Computed values

compound, symmetry, theory, remark, net magnetic moment μ [μB/atom]
SmOCl, "P4/nmm, No. 129", r²SCAN, 4f moments left out, 0.00